Calculated properties

With HSE06, we obtain for the point defect Cl_O (site 1 of 4) in KLa2TaO6 (space group C2/m, #12) (1 out of 24) a lattice constant a of 12.87 Å, a lattice constant b of 5.863 Å, a unit-cell parameter c of 8.955 Å, a doped-site bond distance d_avg, averaged over the 4 nearest neighbours of 2.743 Å and a volumetric strain based on volume per atom of 2.804 %.
Calculations on the (010) surface of Y4ZnGa3 (space group Imm2) (4.3 Å film) with PBEsol yield an electronic density of states near the Fermi level (within about 0.2 eV) of 1.023 states/eV per atom.